Formula  Symmetry  Theory  Result
Zn2Mg2SeTe3  R3m, No. 160  PBEsol  atomic volume 28.8 Å³ per atom
In3GaTeS3  Pm, No. 6  PET-MAD-S 1.6 (machine-learned potential)  bulk modulus 25 GPa
Ti4IrRh3Sb4  P-43m, No. 215  LDA  directionally averaged hole effective mass (harmonic mean) 0.661 mₑ
LiLaAg2  R-3m  LDA  formation energy per atom -0.21 eV/atom